With RPBE//rev-vdW-DF2, we obtain for the reaction PH2* → PH* + H* on Al/Ni-terminated NiAl(110) an activation barrier from the adsorbed reactant of 0.33 eV.

With optB88-vdW//r2SCAN+rVV10, we obtain for the reaction O-[C5H13O2Si]* + MoCl5 → O-MoCl4* + [C5H13O2Si]Cl at a full inhibitor layer of trimethoxy(propyl)silane (bound by Si(nPr)(OMe)3 + H* → SiC5H13O2* + CH4O; 2.8 per nm²) on amorphous SiO2 with 4.1 OH per nm² (1.45 nm² cell) (remark: not checked against measurements; one patch of a glass that a learned potential made; the separated products may be too high; the slab has a lower form) a reaction energy (from the separated reactants to the separated products) of 0.00 eV.

Calculations on a single Ru adatom on the Co_0.75Al_0.25 top layer of Co(0001) with transition-state theory on r2SCAN+rVV10 with RPBE's prefactor (remark: not checked against measurements; the added element's arrangement is assumed) yield a rate per path of hopping in the easiest direction (25 °C) of 0.18 s⁻¹, a rate per path of hopping in the easiest direction (100 °C) of 74 s⁻¹, a rate per path of hopping in the easiest direction (250 °C) of 70000 s⁻¹ and a rate per path of hopping in the easiest direction (400 °C) of 3.1e+06 s⁻¹.

Calculations on polar orthorhombic (Pca21) HfO2 with Al on 6.25% of the cation sites, Si on 3.12% of the cation sites and compensating vacancies on 1.56% of the O sites (stress-free, one quasi-random Hf29Al2SiO63 cell, single domain, axis 1 the long one and 3 along the polarization as counted from fluorite) with HSE06 (remark: not checked against measurements; the polar phase is strongly distorted) yield an elastic constant C44 of 78 GPa, an elastic constant C55 of 14 GPa and an elastic constant C66 of 86 GPa.